Tl3AsSe3 (R3m); r²SCAN; magnetic moment: 0.0 μ_B/atom
Zn3S2F2 (C2); r²SCAN+rVV10; magnetic moment: 0.0 μ_B/atom
ordered Mg0.5Zn0.5Se (Pna2_1); r²SCAN+rVV10; magnetic moment: 0.0 μ_B/atom
Ag3I2Cl (Cmcm); r²SCAN+rVV10; magnetic moment: 0.0 μ_B/atom